Simulation summary

Formula; Symmetry; System; Theory; Remark; Result
YAl3N4; Cm; -; r2SCAN; -; "lattice vibrational free energy at 50 K 84 meV atom⁻¹; lattice vibrational free energy at 100 K 83 meV atom⁻¹; lattice vibrational free energy at 200 K 78 meV atom⁻¹; lattice vibrational free energy at 298 K 67 meV atom⁻¹; lattice vibrational free energy at 600 K 1 meV atom⁻¹; lattice vibrational free energy at 1000 K -140 meV atom⁻¹"
monoclinic SbBO₃; #14; -; r²SCAN+rVV10; -; c_v at 298 K 0.452 kJ/(kg K)
Nb2FePtSn2; I-42d; -; r²SCAN + spin-orbit coupling; The undoped crystal's own electrons and holes change the coefficient by 10 μV/K or more up to 10¹⁸ per cm³ at 600 K and up to 10¹⁹ at 900 K, and the second set's often at heavier doping and lower temperature too. Those values, of which some even have their sign reversed, hang on the gap, and on giving electrons and holes the same relaxation time. HSE06 gives these bands a gap of 1.08 eV; "intrinsic carrier density at 600 K 2.3e+17 cm⁻³; intrinsic carrier density at 900 K 4.4e+18 cm⁻³"
LuRh3C; Pm-3m; holes; r²SCAN + spin-orbit coupling; The undoped crystal's own electrons and holes change the coefficient by 10 μV/K or more up to 10²⁰ per cm³ at 300 K, up to 10²¹ at 600 K and up to 10²¹ at 900 K, and the second set's often at heavier doping and lower temperature too. Those values, of which some even have their sign reversed, hang on the overlap, and on giving electrons and holes the same relaxation time. r2SCAN can close a real gap. HSE06 gives these bands no gap; "Seebeck coefficient at 300 K and a carrier concentration of 1e+18 cm⁻³ -11 uV/K; Seebeck coefficient at 300 K and a carrier concentration of 1e+19 cm⁻³ -10 uV/K; Seebeck coefficient at 300 K and a carrier concentration of 1e+20 cm⁻³ -7 uV/K; Seebeck coefficient at 300 K and a carrier concentration of 1e+21 cm⁻³ 54 uV/K"
monoclinic ZrBaGe₂O₇; #5; hole transport; HSE06 + spin-orbit coupling; -; "Seebeck coefficient at 600 K and a carrier concentration of 1e+18 cm⁻³ 771 uV/K; Seebeck coefficient at 600 K and a carrier concentration of 1e+19 cm⁻³ 573 uV/K; Seebeck coefficient at 600 K and a carrier concentration of 1e+20 cm⁻³ 376 uV/K; Seebeck coefficient at 600 K and a carrier concentration of 1e+21 cm⁻³ 189 uV/K"
triclinic NiCaP₂O₇; #2; -; r²SCAN+U; -; "one-dimensional rms displacement of Ca atoms at 0 K 0.051 Å; one-dimensional rms displacement of Ni atoms at 0 K 0.041 Å; one-dimensional rms displacement of P atoms at 0 K 0.040 Å; one-dimensional rms displacement of O atoms at 0 K 0.057 Å"
C1b PtMnSb; -; -; PBEsol; -; "ω_p for majority-spin electrons 4.8 eV; Fermi-level DOS of majority-spin electrons 0.25 per eV per atom; EPC constant λ (majority spin) 0.31; electron–phonon transport coupling constant λ_tr for majority-spin carriers 0.31"
orthorhombic Al₂Ba₂O₅; #74; electrons as charge carriers; r²SCAN + spin-orbit coupling; -; "Seebeck coefficient at 900 K and a carrier concentration of 1e+18 cm⁻³ -547 uV/K; Seebeck coefficient at 900 K and a carrier concentration of 1e+19 cm⁻³ -351 uV/K; Seebeck coefficient at 900 K and a carrier concentration of 1e+20 cm⁻³ -168 uV/K"
tetragonal GaPd₂Zr₂Sb; #122; -; r2SCAN; -; average electronic contribution to the dielectric constant 18.92
Sr6TeSe2S3; C2/m; at 600 K; r²SCAN+rVV10; -; "cubic-to-harmonic force ratio in percent at classical thermal displacements 25; percentage share of four-phonon interactions in the scattering of heat-conducting phonons 12; percentage of lattice thermal conductivity from wave-like tunnelling 9"
tetragonal GaInAg₂Se₄; #82; electrons as charge carriers; HSE06 + spin-orbit coupling; -; "Seebeck coefficient at 900 K and a carrier concentration of 1e+18 cm⁻³ -366 uV/K; Seebeck coefficient at 900 K and a carrier concentration of 1e+19 cm⁻³ -183 uV/K; Seebeck coefficient at 900 K and a carrier concentration of 1e+20 cm⁻³ -64 uV/K"
chalcopyrite AlInAs₂; -; aluminum 2p core state, reference: aluminium, in space group 225; r2SCAN; -; "binding energy relative to the valence band maximum 72.75 eV; core-level shift 0.05 eV; initial-state CLS -0.55 eV; core-level shift due to final-state effects 0.60 eV"